Computed values

Calculations on SnSeS (P3m1) (3 + 3 superlattice) with r²SCAN+D3(BJ) yield a volume of 24.6 A^3/atom.